Computed values

Q: What does r²SCAN+rVV10 give for a wurtzite ZnO (0001) slab model (space group P63mc, 7 cation layers, no substrate) (2×2 cell (36 Å²), OH⁻ on the +P face and H⁺ on the −P face, 2 each, 1 Mg-for-Zn substitution(s) in the middle layers) (remark: not checked against measurements; sensitive to the arrangement of H; the k-mesh can miss a band edge)?
A: The ionization potential (IP) on the positive-polarization side is 4.26 eV, the IP on the negative side of the polarization is 4.65 eV, the electron affinity (positive polarization face) is 2.98 eV, the EA (negative polar face) is 3.38 eV and the calculated electronic band gap (counting any surface states) is 1.3 eV.

Q: What does r²SCAN+rVV10 give for a polar o-phase (Pca21) ZrO2 (001) film with 6 layers of metal ions and vacuum on both sides (1×2 slab, polar c axis, OH⁻ and H⁺ adsorbed on the positive and negative faces respectively (2 each), 1 Zn-for-Zr substitution and 1 O vacancy, counts per 53 Å² cell, dopants mid-slab) (remark: not checked against measurements; the doped film is only metastable; sensitive to the arrangement of H; the k-mesh can miss a band edge)?
A: The ionization potential (IP) on the positive-polarization side is 6.51 eV, the IP on the negative side of the polarization is 7.12 eV, the electron affinity (positive polarization face) is 2.57 eV, the EA (negative polar face) is 3.19 eV and the calculated electronic band gap (counting any surface states) is 3.9 eV.

Task: estimate the r²SCAN+rVV10 result for a T-phase (P42/nmc) ZrO2 (101) film with 6 layers of metal ions and vacuum on both sides (both faces clean, 1 O vacancy and 2 substitutional In (Zr site, mid-film) per 45 Å² cell, (hkl) in the 3.6 × 3.6 × 5.2 Å setting) (remark: not checked against measurements; the doped film is only metastable; the k-mesh can miss a band edge).
Answer: ionization energy (IE) on the side with the higher vacuum energy 7.15 eV, ionisation energy I measured to the lower of the slab's two vacuum levels 6.83 eV, depth of the conduction band minimum below the higher of the two surface vacuum levels 3.14 eV, electron affinity of the surface with the lower vacuum level 2.82 eV and calculated electronic band gap (counting any surface states) 4.0 eV

Q: What does r²SCAN+rVV10 give for a free-standing (-111) film of 6 cation layers cut from monoclinic (P21/c) HfO2 (bare, doped with 2 Y for Hf and 1 O vacancy per 44 Å² cell, dopants in the outermost cation layer) (remark: not checked against measurements; the k-mesh can miss a band edge)?
A: The ionisation energy at the face closer to the dopants is 5.71 eV, the ionization potential on the side away from the dopants is 6.84 eV, the EA (surface nearest the dopants) is 1.71 eV, the electron affinity χ on the far side of the film is 2.84 eV and the calculated electronic band gap (counting any surface states) is 4.0 eV.

Task: estimate the r²SCAN+rVV10 result for a T-phase (P42/nmc) HfO2 (101) film with 6 layers of metal ions and vacuum on both sides (indexed on a 3.6 × 3.6 × 5.2 Å cell, with 2 H2O taken up on each face, doped with 1 La for Hf and 1 interstitial H per 45 Å² cell, dopants in the outermost cation layer at the face with the lower vacuum level before doping) (remark: not checked against measurements; includes the doped film's leaving its phase; sensitive to the arrangement of H; the k-mesh can miss a band edge).
Answer: IP (face with the higher vacuum level prior to doping) 6.92 eV, ionisation energy at the face with the lower vacuum level before doping 4.32 eV, electron affinity at the face with the higher vacuum level before doping 3.80 eV, EA of the face with the lower vacuum level before doping 1.20 eV and calculated electronic band gap (counting any surface states) 3.1 eV

Task: estimate the r²SCAN+rVV10 result for a free-standing (101) film of 6 cation layers cut from anatase (I41/amd) TiO2 (2×1 cell, bare, doped with 1 Zn for Ti and 1 O vacancy per 39 Å² cell, dopants in the middle layers) (remark: not checked against measurements; the k-mesh can miss a band edge).
Answer: ionization energy (IE) on the side with the higher vacuum energy 7.69 eV, ionisation energy I measured to the lower of the slab's two vacuum levels 7.61 eV, depth of the conduction band minimum below the higher of the two surface vacuum levels 4.96 eV, electron affinity of the surface with the lower vacuum level 4.87 eV and calculated electronic band gap (counting any surface states) 2.7 eV

Task: estimate the r²SCAN+rVV10 result for a T-phase (P42/nmc) ZrO2 (101) film with 6 layers of metal ions and vacuum on both sides (Miller indices based on a 3.6 × 3.6 × 5.2 Å unit cell, unpassivated, 1 Ca_Zr + 1 V_O per 45 Å² cell, Ca in the first subsurface cation layer) (remark: not checked against measurements; the k-mesh can miss a band edge).
Answer: ionisation energy at the face closer to the dopants 6.28 eV, ionization potential on the side away from the dopants 7.14 eV, EA (surface nearest the dopants) 2.03 eV, electron affinity χ on the far side of the film 2.89 eV and calculated electronic band gap (counting any surface states) 4.2 eV

Task: estimate the HSE06 on r²SCAN+rVV10 geometries result for a free-standing (100) film of 6 cation layers cut from antipolar orthorhombic (Pbca) Hf0.5Zr0.5O2 (indexed on a 10.0 × 5.2 × 5.1 Å cell, Hf and Zr in alternate planes, with 2 HCl taken up on each face per 27 Å² cell) (remark: this method missed its lab check; sensitive to the arrangement of H; the k-mesh can miss a band edge).
Answer: IE from the bulk valence band edge (two-face mean) 9.65 eV

Task: estimate the one-shot HSE06 on r²SCAN+rVV10 orbitals and geometries result for a polar o-phase (Pca21) Hf0.5Zr0.5O2 (010) film with 6 layers of metal ions and vacuum on both sides (polar axis c, Hf and Zr in alternate planes, 2×1 cell, bare, doped with 1 Ti for Hf per 53 Å² cell, dopants in the middle layers) (remark: not checked against measurements; the k-mesh can miss a band edge).
Answer: ionization energy (IE) on the side with the higher vacuum energy 8.89 eV, ionisation energy I measured to the lower of the slab's two vacuum levels 8.70 eV, depth of the conduction band minimum below the higher of the two surface vacuum levels 3.95 eV, electron affinity of the surface with the lower vacuum level 3.75 eV and calculated electronic band gap (counting any surface states) 4.9 eV

Q: What does r²SCAN+rVV10 give for an isolated ZnO(110) slab of 10 cation planes built from the B1 (Fm-3m) phase (2×2 supercell, 3 HF adsorbed on each surface per 51 Å² cell) (remark: not checked against measurements; sensitive to the arrangement of H; the k-mesh can miss a band edge)?
A: The average ionization potential of the two surfaces is 6.04 eV, the mean electron affinity of the two faces is 4.18 eV and the calculated electronic band gap (counting any surface states) is 1.9 eV.